Within r2SCAN, hexagonal Hf4In3C2 (space group P-6m2, hexagonal) is found to have a B0 of 123 GPa.